| Formula | Space group | Case | Theory | Remark | Result |
|---|---|---|---|---|---|
| cinnabar mercury telluride | - | Al_Hg defect, 1 in 12 | DFT-HSE06 | doubtful: it includes the strain energy of another functional's geometry | substitution energy E_sub 0.1 eV |
| HgZn2SSe2 | Cm | (010) surface, 6.0 Å film | r2SCAN+D4+SOC | - | electron affinity χ 4.0 eV |
| SrMg2Rh2 | P4/mbm | - | DFT-HSE06 | - | electronic DOS in a window of about ±0.2 eV centered on the Fermi energy 0.219 states/eV per atom |
| Mg-V-Co compound MgVCo2 | P4/mmm, No. 123 | (110) facet, 8.1 Å film | r2SCAN+rVV10 | doubtful | electronic DOS in a window of about ±0.2 eV centered on the Fermi energy 0.735 states/eV per atom; electron spin polarization in an energy window around E_F -29.12 %; maximum atom-resolved spin moment 1.408 μB |